dehydrated amorphous SiO2 with strained, exposed Si sites and 1.4 free OH/nm², C atom (in C3H8N; bonded to 3 H and N) of reacted Zr(NEtMe)4 (split into C9H24N3Zr (on O and Si) and C3H8N (on Si)), coverage 0.69 per nm² by PBEsol ΔSCF on r2SCAN+rVV10 geometries (remark: its lab check passed, but had no case like this; one small patch, and a learned potential made the glass; the surface is metastable, as it has a lower form; other products may be lower) -> E_B(C 1s) (adsorbate-free surface E_vac = 0, calibrated to one experimental line) 290.34 eV
(2×2)-O/Ru(0001) (0.25 ML, hcp hollow), C atom (in CH3; bonded to 3 H, and to 3 Ru of the surface) of reacted AlHMe2 (split into CH4Al (on O and Ru) and CH3 (on Ru)), coverage 0.99 per nm² by RPBE ΔSCF on r2SCAN+rVV10 geometries (remark: its lab check passed, but had no case like this; other products may be lower) -> C 1s BE (vs. E_F, one-point calibration to experiment) 283.97 eV
clean (111) surface of iridium, C atom (in CH3; bonded to 3 H, and to Ir of the surface) of the adsorbed product of the step NMe2* → NMe* + CH3* (earlier: NMe2 is adsorbed alone), coverage 0.98 per nm² by RPBE ΔSCF on r2SCAN+rVV10 geometries (remark: its lab check passed, but had no case like this; the product may have lower forms) -> C 1s BE (vs. E_F, one-point calibration to experiment) 282.83 eV
hydroxyl-covered (0001) face of alpha-Al2O3 bearing 15.3 bridged OH groups per square nanometre, C atom (in C3H9Al, which has no bond to the surface; bonded to 3 H and Al; one of 3 alike) of the adsorbed product of the step O-SiMe3* + Al2Me6 → O-Al2Me5* + SiMe4 (earlier: SiMe3(NMe2) binds at O-H and loses NMe2 as HNMe2), coverage 0.73 per nm² by PBEsol ΔSCF on r2SCAN+rVV10 geometries (remark: its lab check passed, but had no case like this; the product may have lower forms) -> E_B(C 1s) (adsorbate-free surface E_vac = 0, calibrated to one experimental line) 287.63 eV
Mo(110)-(2×1)-O (θ = 1/2, 3-fold hollow sites), C atom (bonded to O and Ru, and to 2 Mo of the surface) of intact adsorbed tricarbonyl(1,3-cyclohexadiene)ruthenium, coverage 0.89 per nm² by PBEsol ΔSCF on r2SCAN+rVV10 geometries (remark: its lab check passed, but had no case like this; at best metastable, as a reacted form is lower) -> C 1s BE (vs. E_F, one-point calibration to experiment) 285.54 eV
Si(100)-(2×1), with one OH and one H on each dimer, and every OH on the same side of the row, C atom (in C4F5; bonded to 2 F and C; 1.1 Å above the adsorbate-free surface's top heavy atom) of reacted hexafluorobutadiene (split into C4F5 (on Si) and F (on Si)), coverage 0.85 per nm² by HSE06 ΔSCF on r2SCAN+rVV10 geometries (remark: its lab check passed, but had no case like this; other products may be lower; less sure, as electrons probably drifted into a level that the hole pulls down) -> E_B(C 1s) (adsorbate-free surface E_vac = 0, calibrated to one experimental line) 293.82 eV
hydroxylated monoclinic HfO2(-111), with 2.3 terminal OH and 2.3 bridging OH per nm², C atom (in C7H11HfN; bonded to 3 H and N; one of 2 alike) of the adsorbed product of the step O-H* + O-Hf(C5H5)(NMe2)2* → (O)2Hf(C5H5)(NMe2)* + HNMe2 (earlier: HfCp(NMe2)3 binds at O-H and loses NMe2 as HNMe2), coverage 0.76 per nm² by HSE06 ΔSCF on r2SCAN+rVV10 geometries (remark: its lab check passed, but had no case like this; the product may have lower forms) -> E_B(C 1s) (adsorbate-free surface E_vac = 0, calibrated to one experimental line) 290.41 eV
gaseous hexafluoroacetylacetone (enol) (Hhfac), C atom (bonded to 3 F and C; C-F 1.32 to 1.35 Å, C-C 1.54 Å), isolated molecule by RPBE ΔSCF on r2SCAN+rVV10 geometries -> E_B(C 1s) (E_vac = 0, calibrated to one experimental line) 298.33 eV, C 1s XPS peak shift in binding energy, referenced to C with 4 bonded H neighbours in CH4 vapour 7.49 eV
gaseous acetaldehyde (MeCHO), C atom (bonded to H, O and C), isolated molecule by RPBE ΔSCF on r2SCAN+rVV10 geometries -> E_B(C 1s) (E_vac = 0, calibrated to one experimental line) 293.87 eV, C 1s XPS peak shift in binding energy, referenced to C with 4 bonded H neighbours in CH4 vapour 3.03 eV
ZrO2(-111) (monoclinic, hydroxylated, bridging OH at 4.5 nm⁻²), C atom (in C5H9O2; bonded to 4 C) of reacted tBuCOOH (split into C5H9O2 (on Zr) and H (on O)), coverage 0.75 per nm² by PBEsol ΔSCF on r2SCAN+rVV10 geometries (remark: its lab check passed, but had no case like this; other products may be lower) -> E_B(C 1s) (adsorbate-free surface E_vac = 0, calibrated to one experimental line) 290.30 eV